DFT results

Compound & Symmetry & System & Theory & Remark & Result \\
\hline
Mo$_3$NbSe$_7$Te & P1, triclinic & - & GFN1-xTB (tight binding) & - & density of states within about 0.4 eV of the Fermi level 0.410 states/eV per atom \\
ordered Mg$_{0.2}$Zn$_{0.8}$S$_{0.8}$Se$_{0.2}$ & Imm2, orthorhombic & Ga$_\text{Mg}$, 1 of 5 replaced & r2SCAN & - & substitution energy 3.17 eV \\
CuNi$_2$Ru & R3m, rhombohedral & (11$\bar{2}$0) face, film thickness 5.1 Å & PET-OMat-S (machine-learned potential) & - & surface energy 2.23 J/m2 \\
Pd$_3$Hf$_5$ & P4/mmm, tetragonal & - & PBEsol & without LO-TO splitting & highest zone-center phonon 163 cm-1 \\
LaYAuZn & F-43m & neutral Au-on-Zn antisite, 32-atom cell, from the pure elements & PBEsol & - & formation energy -1.08 eV \\
ordered In$_{0.75}$Ga$_{0.25}$As & P3m1, trigonal & (11$\bar{2}$0) face, film thickness 10.5 Å & r2SCAN & - & ionization potential 5.23 eV \\
Hg3Zn2SeTe4 & Imm2 & (010) surface, 4.4 Å film & HSE06 & - & calculated smallest direct gap 2.021 eV \\
NbAl$_2$KO$_6$ & C2/c, monoclinic & - & LDA & - & electron effective mass 0.67 m_e \\